DFT results

Crystal & Space group & Case & Method & Remark & Result \\
\hline
carbon diselenide & P-3m1 & - & r2SCAN+rVV10 & - & formation energy 1.44 eV atom⁻¹ \\
GaGe & F-43m & fixed SnGe cell & r2SCAN & - & elastic modulus C$_{44}$ 11.74 GPa; Poisson's ratio (Hill) 0.300; v$_{L}$ (polycrystal) 2.569 km s⁻¹; polycrystalline shear wave velocity 1.373 km s⁻¹; elastic-constant Debye temperature T$_{D}$ 149.1 K \\
WOBr$_{2}$I$_{2}$ & P1 & - & r2SCAN-L & doubtful: it includes the strain energy of another functional's geometry & energy relative to the ordered C2/m structure 3.838 meV/atom \\
WTi$_{2}$IrO$_{8}$ & Cmm2 & - & r2SCAN & - & volume per atom 10.8 Å3/atom \\